C₁₈H₁₂F₄ (P1̄) (ε_[010] = -2%, uniaxial) was studied in DFT-LDA, where its computed Eg equals 1.60 eV.